Simulation summary

| Compound | Symmetry | Method | Result |
|---|---|---|---|
| Ca2LaMoO6 | P-1 | r2SCAN+U | magnetic moment per atom 0.0 μ_B/atom |
| Sr10N5Br4Cl | R-3m | r2SCAN meta-GGA | conduction-band effective mass parallel to the ab plane 0.56 m_e; effective electron mass in the c direction 0.90 m_e |